{"compound": "MgPb4S3Se2", "space_group": "I4mm", "method": "r2SCAN", "remark": "without LO-TO splitting", "highest phonon wavenumber at q = 0 (without LO–TO splitting) [cm-1]": 285}
{"compound": "MoNi2", "space_group": "Immm", "system": "on the lattice of MoPt2", "method": "HSE06", "remark": "without LO-TO splitting", "highest phonon wavenumber at q = 0 (without LO–TO splitting) [cm-1]": 151}
{"compound": "VFe2Ga", "space_group": "Fm-3m", "method": "MACE-MPA-0 (machine-learned potential)", "remark": "without LO-TO splitting", "highest phonon wavenumber at q = 0 (without LO–TO splitting) [cm-1]": 257}
{"compound": "AgAsCl6Cs", "space_group": "C2", "system": "-0.5% uniaxial strain along [001]", "method": "PET-OMAD-S (machine-learned potential)", "remark": "without LO-TO splitting", "highest phonon wavenumber at q = 0 (without LO–TO splitting) [cm-1]": 274}